Formula & Space group & Theory & Result \\
\hline
cubic NF₃ & I23, #197 & HSE06 & calculated smallest direct gap 9.10 eV \\
rhombohedral Li₃La₆ZnIn₃Se₁₆ & R3c, #161 & r2SCANh & calculated smallest direct gap 3.02 eV; density 5.48 g/cm³; E_compound − E_competing phases 47 meV/atom \\